DFT results

We ran r²SCAN on orthorhombic HfAgAu$_{2}$ (space group #59) and found that its N_5d(E$_{F}$) of Hf in states/(eV·Hf atom) is 0.96, its N_4d(E$_{F}$) of Ag in states/(eV·Ag atom) is 0.047 and its N_5d(E$_{F}$) of Au in states/(eV·Au atom) is 0.085.
When Rh2ZnB (space group R3m) is calculated with r²SCAN, the N_4d(E$_{F}$) of Rh in states/(eV·Rh atom) is 0.68, the N_3d(E$_{F}$) of Zn in states/(eV·Zn atom) is 0.009 and the N_2p(E$_{F}$) of B in states/(eV·B atom) is 0.15.
We ran r2SCAN+rVV10 on As (space group P-3m1) and found that its N_4s(E$_{F}$) of As in states/(eV·As atom) is 0.014 and its N_4p(E$_{F}$) of As in states/(eV·As atom) is 0.088.
We ran r²SCAN on orthorhombic HfTa$_{5}$Ru$_{6}$ (space group #65) and found that its N_5d(E$_{F}$) of Hf in states/(eV·Hf atom) is 0.67, its N_5d(E$_{F}$) of Ta in states/(eV·Ta atom) is 1.02 and its N_4d(E$_{F}$) of Ru in states/(eV·Ru atom) is 0.71.
When Ca4Pd3 (space group C2/c) is calculated with r²SCAN, the N_3d(E$_{F}$) of Ca in states/(eV·Ca atom) is 0.36 and the N_4d(E$_{F}$) of Pd in states/(eV·Pd atom) is 0.11.
We ran r²SCAN on MgIr6Si4 (space group P-6m2) and found that its N_5d(E$_{F}$) of Ir in states/(eV·Ir atom) is 0.35 and its N_3p(E$_{F}$) of Si in states/(eV·Si atom) is 0.12.
We ran r²SCAN on triclinic MoNi$_{3}$Pt (space group #2) and found that its N_4d(E$_{F}$) of Mo in states/(eV·Mo atom) is 0.87, its N_3d(E$_{F}$) of Ni in states/(eV·Ni atom) is 1.17 and its N_5d(E$_{F}$) of Pt in states/(eV·Pt atom) is 0.58.
When rhombohedral ordered ScMg$_{0.5}$Zn$_{0.5}$Pd$_{2}$ (space group #166) is calculated with r²SCAN, the N_3d(E$_{F}$) of Sc in states/(eV·Sc atom) is 0.83, the N_4d(E$_{F}$) of Pd in states/(eV·Pd atom) is 0.19 and the N_3d(E$_{F}$) of Zn in states/(eV·Zn atom) is 0.007.
When monoclinic Mg$_{2}$Ag$_{2}$In (space group #15) is calculated with r²SCAN, the N_4d(E$_{F}$) of Ag in states/(eV·Ag atom) is 0.033, the N_5s(E$_{F}$) of In in states/(eV·In atom) is 0.054 and the N_5p(E$_{F}$) of In in states/(eV·In atom) is 0.52.
We ran r²SCAN on Ba2Pd6InSi (space group R-3m) and found that its N_5d(E$_{F}$) of Ba in states/(eV·Ba atom) is 0.58, its N_4d(E$_{F}$) of Pd in states/(eV·Pd atom) is 0.48, its N_5s(E$_{F}$) of In in states/(eV·In atom) is 0.028, its N_5p(E$_{F}$) of In in states/(eV·In atom) is 0.64 and its N_3p(E$_{F}$) of Si in states/(eV·Si atom) is 1.77.
We ran r²SCAN on Ta4W2Ga3C3 (space group C2/c) and found that its N_5d(E$_{F}$) of Ta in states/(eV·Ta atom) is 0.48, its N_5d(E$_{F}$) of W in states/(eV·W atom) is 0.74, its N_4s(E$_{F}$) of Ga in states/(eV·Ga atom) is 0.044, its N_4p(E$_{F}$) of Ga in states/(eV·Ga atom) is 0.13 and its N_2p(E$_{F}$) of C in states/(eV·C atom) is 0.088.
When AuMo6Te6 (space group C2) is calculated with r2SCAN+rVV10, the N_5d(E$_{F}$) of Au in states/(eV·Au atom) is 0.22, the N_4d(E$_{F}$) of Mo in states/(eV·Mo atom) is 0.31, the N_5s(E$_{F}$) of Te in states/(eV·Te atom) is 0.005 and the N_5p(E$_{F}$) of Te in states/(eV·Te atom) is 0.38.
We ran r²SCAN on hexagonal CaY$_{5}$Al$_{3}$ (space group #193) and found that its N_3d(E$_{F}$) of Ca in states/(eV·Ca atom) is 0.21, its N_4d(E$_{F}$) of Y in states/(eV·Y atom) is 0.97 and its N_3p(E$_{F}$) of Al in states/(eV·Al atom) is 0.25.
We ran r²SCAN on Sc2MgPd (space group P4/mmm) and found that its N_3d(E$_{F}$) of Sc in states/(eV·Sc atom) is 0.78 and its N_4d(E$_{F}$) of Pd in states/(eV·Pd atom) is 0.16.
We ran r²SCAN on tetragonal Mg$_{5}$Ag$_{2}$In (space group #140) and found that its N_4d(E$_{F}$) of Ag in states/(eV·Ag atom) is 0.020, its N_5s(E$_{F}$) of In in states/(eV·In atom) is 0.064 and its N_5p(E$_{F}$) of In in states/(eV·In atom) is 0.41.
When La4NSe2S (space group P2/m) is calculated with r2SCAN+rVV10, the N_5d(E$_{F}$) of La in states/(eV·La atom) is 0.66, the N_4f(E$_{F}$) of La in states/(eV·La atom) is 0.13, the N_2p(E$_{F}$) of N in states/(eV·N atom) is 0.055, the N_4p(E$_{F}$) of Se in states/(eV·Se atom) is 0.066 and the N_3p(E$_{F}$) of S in states/(eV·S atom) is 0.056.
When tetragonal BaPdSn$_{2}$Si (space group #107) is calculated with r²SCAN, the N_5d(E$_{F}$) of Ba in states/(eV·Ba atom) is 0.23, the N_4d(E$_{F}$) of Pd in states/(eV·Pd atom) is 0.16, the N_5s(E$_{F}$) of Sn in states/(eV·Sn atom) is 0.051, the N_5p(E$_{F}$) of Sn in states/(eV·Sn atom) is 0.31 and the N_3p(E$_{F}$) of Si in states/(eV·Si atom) is 0.35.
We ran r2SCAN+rVV10 on tetragonal HfBi$_{4}$ (space group #124) and found that its N_5d(E$_{F}$) of Hf in states/(eV·Hf atom) is 1.00, its N_6s(E$_{F}$) of Bi in states/(eV·Bi atom) is 0.039 and its N_6p(E$_{F}$) of Bi in states/(eV·Bi atom) is 0.56.
We ran r²SCAN on orthorhombic CoTiS$_{2}$ (space group #62) and found that its N_3d(E$_{F}$) of Co in states/(eV·Co atom) is 0.46, its N_3d(E$_{F}$) of Ti in states/(eV·Ti atom) is 0.20 and its N_3p(E$_{F}$) of S in states/(eV·S atom) is 0.072.
When rhombohedral LiMn$_{3}$Br$_{8}$ (space group #166) is calculated with r2SCAN+U+rVV10, the N_3d(E$_{F}$) of Mn in states/(eV·Mn atom) is 0.64 and the N_4p(E$_{F}$) of Br in states/(eV·Br atom) is 0.85.
We ran r²SCAN on monoclinic CaRhSi$_{4}$ (space group #12) and found that its N_3d(E$_{F}$) of Ca in states/(eV·Ca atom) is 0.18, its N_4d(E$_{F}$) of Rh in states/(eV·Rh atom) is 0.35 and its N_3p(E$_{F}$) of Si in states/(eV·Si atom) is 0.24.
When hexagonal K$_{5}$V$_{3}$Cl$_{12}$ (space group #189) is calculated with r2SCAN+U+rVV10, the N_3d(E$_{F}$) of V in states/(eV·V atom) is 2.07 and the N_3p(E$_{F}$) of Cl in states/(eV·Cl atom) is 0.078.
When tetragonal Sr$_{2}$InBi$_{4}$ (space group #139) is calculated with r2SCAN+rVV10, the N_4d(E$_{F}$) of Sr in states/(eV·Sr atom) is 0.20, the N_5s(E$_{F}$) of In in states/(eV·In atom) is 0.064, the N_5p(E$_{F}$) of In in states/(eV·In atom) is 0.15, the N_6s(E$_{F}$) of Bi in states/(eV·Bi atom) is 0.026 and the N_6p(E$_{F}$) of Bi in states/(eV·Bi atom) is 0.45.
When Zr6In5Sn (space group Immm) is calculated with r²SCAN, the N_4d(E$_{F}$) of Zr in states/(eV·Zr atom) is 0.78, the N_5s(E$_{F}$) of In in states/(eV·In atom) is 0.031, the N_5p(E$_{F}$) of In in states/(eV·In atom) is 0.15, the N_5s(E$_{F}$) of Sn in states/(eV·Sn atom) is 0.026 and the N_5p(E$_{F}$) of Sn in states/(eV·Sn atom) is 0.13.
We ran r²SCAN on Sc4Pd2AgZn (space group R-3m) and found that its N_3d(E$_{F}$) of Sc in states/(eV·Sc atom) is 0.76, its N_4d(E$_{F}$) of Pd in states/(eV·Pd atom) is 0.19, its N_4d(E$_{F}$) of Ag in states/(eV·Ag atom) is 0.074 and its N_3d(E$_{F}$) of Zn in states/(eV·Zn atom) is 0.013.
When Pd2InS3 (space group P-3m1) is calculated with r²SCAN, the N_4d(E$_{F}$) of Pd in states/(eV·Pd atom) is 0.40, the N_5s(E$_{F}$) of In in states/(eV·In atom) is 0.10, the N_5p(E$_{F}$) of In in states/(eV·In atom) is 0.30 and the N_3p(E$_{F}$) of S in states/(eV·S atom) is 0.30.
When monoclinic ScZnSb$_{2}$ (space group #8) is calculated with r²SCAN, the N_3d(E$_{F}$) of Sc in states/(eV·Sc atom) is 0.51, the N_3d(E$_{F}$) of Zn in states/(eV·Zn atom) is 0.013, the N_5s(E$_{F}$) of Sb in states/(eV·Sb atom) is 0.017 and the N_5p(E$_{F}$) of Sb in states/(eV·Sb atom) is 0.44.
When tetragonal Y$_{2}$CoPt$_{3}$Ge$_{4}$ (space group #115) is calculated with r²SCAN, the N_4d(E$_{F}$) of Y in states/(eV·Y atom) is 0.63, the N_3d(E$_{F}$) of Co in states/(eV·Co atom) is 0.65, the N_5d(E$_{F}$) of Pt in states/(eV·Pt atom) is 0.24, the N_4s(E$_{F}$) of Ge in states/(eV·Ge atom) is 0.071 and the N_4p(E$_{F}$) of Ge in states/(eV·Ge atom) is 0.29.
We ran r²SCAN on trigonal Li$_{3}$PuSb$_{2}$ (space group #164) and found that its N_6d(E$_{F}$) of Pu in states/(eV·Pu atom) is 0.010, its N_5f(E$_{F}$) of Pu in states/(eV·Pu atom) is 0.44, its N_5s(E$_{F}$) of Sb in states/(eV·Sb atom) is 0.00 and its N_5p(E$_{F}$) of Sb in states/(eV·Sb atom) is 0.006.
When orthorhombic ScHf$_{2}$NiIr$_{2}$Al$_{3}$ (space group #38) is calculated with r²SCAN, the N_3d(E$_{F}$) of Sc in states/(eV·Sc atom) is 0.54, the N_5d(E$_{F}$) of Hf in states/(eV·Hf atom) is 0.54, the N_3d(E$_{F}$) of Ni in states/(eV·Ni atom) is 0.38, the N_5d(E$_{F}$) of Ir in states/(eV·Ir atom) is 0.41 and the N_3p(E$_{F}$) of Al in states/(eV·Al atom) is 0.39.
When tetragonal CaPdPtSi$_{2}$ (space group #119) is calculated with r²SCAN, the N_3d(E$_{F}$) of Ca in states/(eV·Ca atom) is 0.39, the N_4d(E$_{F}$) of Pd in states/(eV·Pd atom) is 0.35, the N_5d(E$_{F}$) of Pt in states/(eV·Pt atom) is 0.46 and the N_3p(E$_{F}$) of Si in states/(eV·Si atom) is 0.46.
When orthorhombic Y$_{5}$Ni$_{2}$Se$_{2}$ (space group #64) is calculated with r²SCAN, the N_4d(E$_{F}$) of Y in states/(eV·Y atom) is 0.90, the N_3d(E$_{F}$) of Ni in states/(eV·Ni atom) is 0.26 and the N_4p(E$_{F}$) of Se in states/(eV·Se atom) is 0.071.